First-principles data

crystal & symmetry & case & method & remark & result \\
\hline
Rh6Al2B & Fm-3m & (111) surface, 9.0 Å film & r2SCAN+SOC & - & work function 4.8 eV \\
Ga$_{5}$P$_{2}$AsSb$_{2}$(010) surface & Imm2 & film thickness 8.1 Å & SG4 & doubtful: it includes the strain energy of another functional's geometry & surface energy 0.6 J/m2 \\
Ru$_{2}$AlSi(110) surface & P4/mmm & film thickness 8.3 Å & HSE06 hybrid DFT & doubtful & density of states within about 0.2 eV of the Fermi level 0.247 states/eV per atom \\
Mg2Y2Cu & Ibam & (110) surface, 11.5 Å film & r2SCAN+D3(BJ)+SOC & - & work function 3.4 eV \\
NbCrB$_{8}$ & C2/m & - & AM05 & - & density of states within about 0.4 eV of the Fermi level 0.223 states/eV per atom; energy of mixing from CrB4 and NbB4 in the Immm structure 53.30 meV/atom \\
Co$_{2}$Pt(100) surface & Pnma & film thickness 7.7 Å & GGA-PBEsol & - & magnetic moment 1.3 μB/atom \\
Ca$_{3}$VN$_{3}$(001) surface & Cmcm & film thickness 12.5 Å & DFT-LDA & - & electron affinity 2.1 eV \\
AlSiTe & R$\bar{3}$m & 2D sheet, 2-layer stack & HISS+SOC & - & calculated band gap 2.0 eV \\
Ti$_{2}$GaSi$_{3}$(010) surface & Amm2 & film thickness 3.6 Å & r2SCAN meta-GGA & - & surface energy 2.0 J/m2 \\
Sn$_{3}$Ge$_{2}$ & I$\bar{4}$m2 & - & r2SCAN meta-GGA & - & density of states within about 0.4 eV of the Fermi level 0.062 states/eV per atom \\
HfSnS$_{3}$Se(110) surface & Imm2 & film thickness 5.2 Å & HSE06 hybrid DFT & - & surface energy 0.3 J/m2 \\
YNi2Al2 & I4/mmm & (100) surface, 5.9 Å film & r2SCAN+rVV10 & - & work function 4.1 eV \\
HfPt$_{3}$Se$_{8}$ & P$\bar{3}$m1 & neutral Se-site vacancy (site 4 of 4), pure-element reservoirs, 36-atom supercell & rev-vdW-DF2 & - & formation energy 1.9 eV \\
Sr$_{2}$Pb$_{4}$Te$_{3}$Se$_{3}$ & C2/m & - & HSE06 hybrid DFT & - & calculated band gap 1.3 eV \\
BaSrCdPBi(100) surface & Cmc2$_{1}$ & film thickness 4.6 Å & HSE06 hybrid DFT & - & calculated smallest direct gap 0.728 eV \\
CaGaI$_{3}$ & C2/m & - & GGA-PBEsol & - & calculated widest gap near the Fermi level 2.771 eV; calculated gap between filled and empty levels 2.771 eV \\